Formula	Case	Functional	Remark	Result
otherwise hydrogen-covered silicon (110) surface	reaction GeH2(g) → GeH2* (addition to dangling bonds; the Ge atom bridges the two sites) at two bonded surface atoms (bare Si and bare Si), 1.25 nm² cell	r2SCAN+rVV10	-	change in zero-point energy from the separated reactants to the product 0.16 eV
Si0.5Ge0.5(100)-(2×1), with one F on each dimer atom	etch step (*Si)SiF3 → *SiF + SiF2(g) (SiF2 leaving; once the site has reacted with 2 F2), at a site where one Si atom starts bonded to F at 1.56, F at 1.59, F at 1.60, Si at 2.34 Å, 1.22 nm² cell	r2SCAN+rVV10	one random arrangement of the alloy	ΔE_ZPE for the reaction to the separated products -0.09 eV